Calculated properties

PW91 predicts that Na3Li3CdBr8 (space group C2/m) (+1.5% biaxial strain parallel to (100), zero out-of-plane strain) has an electron band mass of 0.40 m_e.

PBEsol predicts that 27R-SiC (-1.6% [11-20] uniaxial strain) has an electron band mass of 0.39 m_e. As measured, unstrained SiC (phase not stated) has an electron mass of 0.6 m_e.

PBEsol gives SrAl2HfO6 (space group I-42m) an electron band mass of 1.15 m_e.

LDA predicts that GaAl4Sb5 (space group Cm) (+1.2% (100) biaxial strain) has an electron band mass of 0.05 m_e.

PBE gives GeSi5C6 (space group P3m1) (+3% uniaxial deformation along [11-20], cell otherwise fixed) an electron band mass of 0.40 m_e.

PBE gives Tl2Te5 (space group I4/m) (remark: doubtful) an electron band mass of 0.14 m_e.

revTPSS gives LaScSi2O7 (space group C2) an electron band mass of 1.95 m_e.

PBEsol predicts that SnGe2SiO8 (space group Imm2) has an electron band mass of 0.26 m_e.

r²SCAN gives SrAl2B2O7 (space group R32) an electron band mass of 0.54 m_e.

revPBE+D3(BJ) gives a nanosheet of SiS2 (fixed GeS2 cell) an electron band mass of 0.31 m_e.

r²SCAN predicts that Hf5SiN8 (space group R-3m) has an electron band mass of 0.37 m_e.

PBE predicts that MgCdSn2O6 (space group R3) (+5.4% shear deformation between [11-20] and [0001]) has an electron band mass of 0.22 m_e.

PBE predicts that Zn4GeSiO8 (space group I-4) (+1.5% uniaxial strain along [001]) has an electron band mass of 0.30 m_e.

vdW-DF2 gives rhombohedral perovskite BiAlO3 an electron band mass of 0.42 m_e.

PBEsol+D3 gives GaAl2PAs2 (space group P3m1) (-1.5% [0001] uniaxial strain) an electron band mass of 0.33 m_e.

PBEsol gives cubic ZrO2 an electron band mass of 0.75 m_e.